At the DFT-PBEsol level, InGaPSb (Pmm2, orthorhombic) shows an a-axis lattice constant of 4.186 Å, a b lattice parameter of 4.253 Å and a c of 6.030 Å. At the DFT (LDA) level, ordered Sn0.25Si0.75C (P-43m, cubic) shows a calculated Vickers hardness (empirical relation) of 24.86 GPa, a polycrystalline P-wave velocity of 9.562 km/s, an isotropic aggregate VS of 5.954 km/s and a Debye temperature (elastic) of 872.6 K. According to DFT-PBEsol, the (010) surface plane of TiMoCo intermetallic (Ima2, orthorhombic) (film 5.8 angstroms in thickness) has an avg. NN distance rNN of 2.400 Å, a separation of the film's two opposite outermost atomic planes of 4.450 Å and a shortest interatomic distance of 2.315 Å. At the HSE03 level, TiVP4O14 (P1) shows a magnetic moment per atom of 0.05 μB per atom.